Computed values

CaPb2SnBr8 (space group P2/m) by r2SCAN shifted to the HSE06 gap with spin–orbit coupling -> refractive index at long wavelengths 2.17, electronic permittivity 4.73, refractive index at 589 nm 2.33, birefringence at long wavelengths 0.030, birefringence at 589 nm 0.046, Abbe number 8.1
RaTeF (space group C2/m) by r2SCAN+rVV10 -> electrons per atom (filled shells, Te 5s) 1.9, band centre from the valence band top (filled shells, Te 5s) -10.26 eV, electrons per atom (filled shells, Te 5p) 4.8, band centre from the valence band top (filled shells, Te 5p) -1.61 eV, electrons per atom (filled shells, F 2p) 5.8, band centre from the valence band top (filled shells, F 2p) -4.66 eV
Na4Pd(PO4)2 (space group C2/m) by r2SCAN shifted to the HSE06 gap -> refractive index at 589 nm (at 43° from c) 1.59, refractive index at 589 nm (at 11° from b) 1.59, refractive index at 589 nm (at 46° from a) 1.81
Sr3Mg2Zn (space group P4/mmm) by DFT (r2SCAN) -> interband ε2 (3 eV) 4.8, interband ε2 (5 eV) 2.1